At the PET-OMAD-S (machine-learned potential) level, a two-dimensional structure of Mo₂S₃Te₃W shows a ΔH_f of -0.5 eV per atom.

According to PET-MAD-S 1.6 (machine-learned potential), SeTe₃Zn₄ (P-43m, no. 215) has a ΔH_f of -0.6 eV per atom.

At the r²SCAN level, Bi2SeSI2 (Pmc21) shows a ΔH_f of -0.6 eV per atom.

At the GGA-PBE level, CdSc2Se4 (P-42m) shows a ΔH_f of -1.2 eV per atom.

At the MACE-MPA-0 (machine-learned potential) level, Pt3Ge2 (Cmcm) shows a ΔH_f of -0.4 eV per atom.

According to GGA-PBE, Hg2AsI (R3m) (remark: doubtful: it includes the strain energy of another functional's geometry) has a ΔH_f of -0.2 eV per atom.

According to GGA-PBE, Bi₄NbTa₃ (C2, no. 5) has a ΔH_f of 0.5 eV per atom.

According to GGA-PBEsol, Co2Al3 (C2/m) has a ΔH_f of -0.4 eV per atom.

In the lab, AgGaSe2 (I-42d) shows a formation enthalpy of -239.4 kJ/mol, or -0.6203 eV/atom (298 K, EMF). According to GGA-PBEsol, chalcopyrite AgGaSe₂ has a ΔH_f of -0.4 eV per atom.

According to r²SCAN, FeHf₃Sc₃Te₂ (Amm2, no. 38) (remark: doubtful: it includes the strain energy of another functional's geometry) has a ΔH_f of -0.5 eV per atom.

At the r²SCAN level, C₄Si₃W (P3m1, no. 156) shows a ΔH_f of -0.1 eV per atom.

At the LAK level, Ge₃Si₂Sn (Pmn2₁, no. 31) (remark: doubtful: it includes the strain energy of another functional's geometry) shows a ΔH_f of 0.1 eV per atom.